Cs2LiYI6 [Fm-3m] by hybrid DFT (HSE06) -> cell length a 12.03 Å, volumetric mass density 4.280 g cm⁻³, mean nearest-neighbour (NN) spacing 3.255 Å
In3GaSe2S2 [R3m], at 4.5 GPa by r2SCAN+D3(BJ) -> cell length a 3.780 Å, lattice parameter c 46.46 Å, volumetric mass density 5.514 g cm⁻³, mean nearest-neighbour (NN) spacing 2.499 Å, d_min(Ga–first shell) 2.448 Å, longest Ga bond length in the first coordination shell 2.565 Å